Calculated properties

We ran MS-B86bl on Mg3ZnSe4 (I-42m) and found that its computed lowest direct band-gap energy E<sub>dir</sub> is 2.760 eV.
When ordered Cd<sub>0.25</sub>Mg<sub>0.75</sub>Se<sub>0.75</sub>Te<sub>0.25</sub> (R3m) is calculated with r2SCAN, the frequency of the lowest Γ-point optical mode (negative values denote imaginary frequencies) is 55.28 cm-1.
When Ti<sub>4</sub>AuAsC<sub>2</sub> (P-6m2) (on the lattice of Ti4AuAsN2) is calculated with PBEsol, the computed band gap is 0.00 eV.
We ran LDA on cubic SrF2 (Fm-3m) (started as fluorite) and found that its computed band gap is 6.92 eV.
We ran SCAN on NaLaTi<sub>2</sub>O<sub>6</sub> (sodium lanthanum titanate) (C2/m) (remark: doubtful: it includes the strain energy of another functional's geometry) and found that its E<sub>form</sub> is -3.31 eV atom⁻¹.
When TiNbW2N4 (Amm2) is calculated with PET-OMAD-S (machine-learned potential), the cell volume per atom is 10.0 Å³/atom.
When RbSrRhF<sub>6</sub> (P312) is calculated with HISS (remark: without LO-TO splitting), the highest Γ-point phonon frequency is 545 cm-1.
We ran PBEsol on Nb<sub>4</sub>InC<sub>2</sub>Te (P-6m2) (remark: without LO-TO splitting) and found that its highest Γ-point phonon frequency is 629 cm-1.
When Cd<sub>3</sub>Mg<sub>3</sub>S<sub>2</sub>Se<sub>4</sub> (P3m1) is calculated with vdW-DF3-opt1, the cell volume per atom is 25.9 Å³/atom.
When Os<sub>2</sub>N (P6<sub>3</sub>/mmc) is calculated with r²SCAN+rVV10, the E<sub>form</sub> is 0.70 eV atom⁻¹.
We ran MACE-MPA-0 (machine-learned potential) on CuBO<sub>2</sub> (I-42d) and found that its E<sub>form</sub> is -1.48 eV atom⁻¹.
We ran BEEF-vdW on Ta<sub>2</sub>CoAl<sub>3</sub> (R-3m) and found that its bulk modulus K is 175 GPa.